| Crystal | Case | Method | Remark | Result |
|---|---|---|---|---|
| monoclinic HfO2 | hydrogen interstitial, charge -1, no free-carrier scattering, averaged over directions | PBEsol (partly with r2SCAN force constants) + T-matrix and Boltzmann transport | the same calculation in r2SCAN missed its lab check on dopants that give free carriers; the defect's scattering is probably a little low; the host's anharmonic force constants fit less well than usual | kL (300 K, defect conc. 1e17 cm⁻³) 13.1 W/(m·K); lattice thermal conductivity κL (300 K, 1e18 defects/cm³) 13.1 W/(m·K); κ_lat(300 K) at a defect concentration of 1×10¹⁹ cm⁻³ 12.9 W/(m·K); 300 K lattice thermal conductivity at a defect density of 1E20 cm-3 11.5 W/(m·K); κph (T = 300 K, n_def = 1 × 10²¹ cm⁻³) 7.03 W/(m·K) |
| 2×1 reconstruction of the clean Si(001) surface | reaction PH3(g) → PH2* + H* (dissociative adsorption) at facing atoms of two dimer rows (bare Si and bare Si), 2.36 nm² cell | transition-state theory on rev-vdW-DF2//r2SCAN+rVV10 | r2SCAN+rVV10 missed its lab check on barriers; a state with two lone dangling bonds may have a lower, spin-polarized form | log10 k (s⁻¹) for barrier crossing from the adsorbed state, 400 °C 10.8; log10 k (s⁻¹) for barrier crossing from the adsorbed state, 600 °C 11.2; log10 k (s⁻¹) for barrier crossing from the adsorbed state, 800 °C 11.5; log10 k (s⁻¹) for barrier crossing from the adsorbed state, 1000 °C 11.7 |